Calculated properties

[DFT-r2SCAN] WMo35N19 (Cm), neutral N vacancy: ΔM_tot per vacancy = 0.00 Bohr magnetons
[DFT-r2SCAN] tetragonal Zr2AgH3(103) surface (No. 129): work function = 3.98 eV
[DFT-HSE06] cubic K2CuAlF6 (No. 225): theoretical smallest direct band-gap energy Eg,dir = 3.79 eV
[DFT-r2SCAN] MgGaBr3 (Pnma): theoretical energy band gap = 3.07 eV
[DFT-r2SCAN] CdScHf2N2 (P63/mmc): V/N = 15.0 Å³ per atom
[r²SCAN+D4] trigonal LiPtTe (No. 164): V/N = 20.6 Å³ per atom
[DFT-r2SCAN] tetragonal CaHf4O9 (No. 82): compression modulus = 206 GPa
[DFT-r2SCAN] AgNb2Se4 (Cmce): shear modulus μ = 22 GPa, Young's modulus of elasticity = 59 GPa
[DFT-r2SCAN] beta-gadolinium molybdate (No. 113), V_Mo⁰ defect, Mo-rich: defect formation enthalpy ΔHf = 11.59 eV
[DFT-PBEsol] CsAgHg2Si2Te6 (P-1): compression modulus = 10 GPa
[r²SCAN+U] tetragonal MgV2O4 (No. 88): shear modulus μ = 71 GPa, Young's modulus of elasticity = 188 GPa
[r²SCAN+rVV10] trigonal In19P15Te6 (No. 157): formation energy per atom = -0.33 eV per atom